DFT results

Compound & Space group & Case & Method & High-frequency dielectric constant ε$_{∞}$ used in the AMSET calculation \\
\hline
Ag$_{2}$CdSiTe$_{4}$ & I-42m, no. 121 & temperature: 900, bands: hse06, carriers: holes, doping: 19 & perturbation theory (r²SCAN) & 9.4 \\
LiZn$_{2}$InS$_{4}$ & I-42m, no. 121 & - & perturbation theory (r²SCAN) & 5.1 \\
ordered Mg$_{0.5}$Hg$_{0.5}$Te & I-42d, no. 122 & temperature: 600, bands: hse06, carriers: electrons, doping: 19 & perturbation theory (r²SCAN) & 7.6 \\
CuCd2GaTe4 & I-42m & - & perturbation theory (r²SCAN) & 9.6 \\